{"formula": "Se3Y", "sg": "C2", "xc": "r2SCAN+rVV10", "effective mass of electrons at an angle of 21° to [101] [m_e]": 0.37, "effective electron mass in the b direction [m_e]": 0.81, "electron effective mass at 32° from the c axis [m_e]": 2.3}
{"formula": "Np2O(PO4)2", "sg": "Cmce", "xc": "r2SCAN", "effective electron mass in the b direction [m_e]": 8.5, "me*[100] [m_e]": 13, "effective electron mass in the c direction [m_e]": 24}
{"formula": "CaLa3Mn4O10", "sg": "Pc", "xc": "r2SCAN+U", "effective electron mass in the b direction [m_e]": 1.0, "me*[100] [m_e]": 4.2}
{"formula": "C17H17FO2", "sg": "P-1", "xc": "r2SCAN+rVV10", "effective electron mass in the b direction [m_e]": 1.9}